Formula  Symmetry  Case  Theory  Remark  Result
OH/H-terminated Si(100)-(2×1) (one of each per dimer, all OH on the same side of the dimer row)  -  reaction Si-H* + SiMe3(NMe2) → Si-SiMe3* + HNMe2 (SiMe3(NMe2) = (dimethylamino)trimethylsilane), 1.18 nm² supercell  r²SCAN+rVV10  not checked against measurements  reaction energy before product desorption, relative to the separated reactants -0.23 eV; overall reaction energy, separated reactants to separated products 0.09 eV; gaseous product desorption energy 0.31 eV
rupture of the Si–N linkage of Si(NH₂)(OH)₂–NHSiH₃ (a molecular model of silicon nitride) by HF and H₃O⁺ acting together in water  -  associative route in 1 M pre-associated etchant with 3 extra explicit solvent waters  ωB97M-V/SMD//B3LYP-D4  this method missed its lab check  reactant complex (RC) electronic energy relative to infinitely separated reactants -96.4 kJ/mol; electronic energy of the first saddle point (Si–F bond formation) measured from the separated reactants -80.5 kJ/mol; electronic energy of the first intermediate (adduct) relative to the separated reactants -141.5 kJ/mol; TS2 electronic energy (H transfer, vs. free reactants) -126.2 kJ/mol; ΔE_elec of INT2 (adduct) vs. separated reactants -162.1 kJ/mol; electronic energy of the post-reaction complex with respect to the separated reactants -199.3 kJ/mol
unimolecular gas-phase decomposition of CoF₂(OH) to CoF₂ + OH  -  -  CCSD(T)//ωB97X-D3(BJ)  not checked against measurements  bond dissociation energy at 0 K 2.24 eV
CH₃C(C)C(CH)CH₃(ads) on Ru(0001)  -  -  r²SCAN+rVV10//rev-vdW-DF2  the same calculation in rev-vdW-DF2 missed its lab check  formation energy (reference species: CH₄(g), H₂(g)) 4.29 eV
monoclinic HfO₂  P2₁/c  Hf vacancy, spin state with total moment 0 μB for defect charge -2 and 1 μB for defect charge -3, metastable form of the defect at charge -3  r²SCAN + one-dimensional multiphonon theory with HSE06 coupling  one charge is never the lowest (negative U); one vibration describes it poorly; from an extrapolated curve; such values missed their lab check badly, and real capture can be far faster  direct multiphonon-emission cross section for conduction-band electron capture at 300 K, q = -2 3e-20 cm²
OH-terminated amorphous SiO₂ (4.1 OH nm⁻²)  -  reaction [C4H9O3P]H* + HfCl4 → [C4H9O3P]HfCl3* + HCl at a full inhibitor layer of butylphosphonic acid (bound by BuPO3H2 + OH* → PC4H10O3* + H2O; 3.4 per nm²), less one molecule per cell,, cell footprint 1.45 nm², gas pressure set to 10 Pa  transition-state theory on rev-vdW-DF2//r²SCAN+rVV10  not checked against measurements; from a constrained structure, not a true saddle; one patch of a glass that a learned potential made; the constraint may raise the top; the products lie above the transition state; the slab has a lower form; with estimated vibrations  Arrhenius activation energy for reaction from the adsorbed state (250 °C) 0.45 eV; common logarithm of the forward reaction rate coefficient (per second, from the adsorbed state) at 250 °C 8.8; log10 γ (γ = reaction probability per collision) at 250 °C 0.0
the reaction Mo(acac)3* → Mo(acac)2* + acac* on Mo(110)  -  acac: acetylacetonate  optB88-vdW//rev-vdW-DF2  this method puts whole depositions too far uphill  ΔE of reaction with adsorbates at infinite separation -0.97 eV
NiSi  Pnma  isostructural with MnP, axes chosen so that b < a < c, pulled parallel to [110], only the axial stress nonzero  DFT (r2SCAN)  not checked against measurements; the structure may change to another form before the highest stress; not well converged with the k-mesh, so an early peak may not be real  engineering strain corresponding to the ideal tensile strength 15 %
a-InGaZnO₄ at a low density of 5.53 g/cm³  -  O atom (of a hydroxyl; neighbours Ga at 1.91 Å (which has 4 O), Zn at 2.01 Å (4 O), In at 2.41 Å (6 O); H at 0.996 Å; 1.0 Å from the defect) at interstitial H (charge +1; as a hydroxyl; nearest metals Zn at 2.4 Å, Ga at 2.5 Å, Ga at 2.5 Å, In at 2.6 Å and In at 3.0 Å)  r²SCAN with half a core hole  such values missed their lab check; a learned potential made the glass  oxygen K-edge absorption threshold shift ΔE relative to the same atom in the absence of the defect 2.01 eV; O K-edge XANES centroid shift (same atom, with defect minus without) 1.62 eV
gas-phase dissociation Ru(EtCp)Et(CO)2⁺ → RuEt(CO)2 + EtCp⁺  -  -  ωB97M-V//ωB97X-D3(BJ)  not checked against measurements; a ground state's spin is unsure  ΔE_diss(0 K) 4.23 eV
Mo6 cluster on Rh(111)  -  lowest-energy structure found, unreacted with the surface  RPBE  the same calculation in r2SCAN+rVV10 missed its lab check; rests on an intact structure that is metastable against reacting with the surface  dissociation energy into adsorbed 4-atom and 2-atom clusters 0.98 eV
Si0.5Ge0.5(100)-(2×1), with one H on each dimer atom  -  surface Ge atom (bonded to H and 2 Ge, and to Ga of the adsorbate; 0.2 Å above the adsorbate-free surface's top heavy atom) beside reacted GaMe3 (split into C2H6Ga (on Ge) and CH3 (on Si)), coverage 0.82 per nm²  r²SCAN ΔSCF on r²SCAN+rVV10 geometries  its lab check passed, but had no case like this; one random arrangement of the alloy; a 3p hole stands in for the 3d one; other products may be lower  germanium 3d5/2 ionisation energy referred to the adsorbate-free surface's vacuum level after calibration against a single measured line 33.64 eV; Ge 3d5/2 core-level shift with respect to the substrate line 0.01 eV; initial-state Ge 3d5/2 chemical shift referenced to the substrate signal -0.19 eV; final-state contribution to the Ge 3d5/2 core-level shift relative to the substrate peak 0.20 eV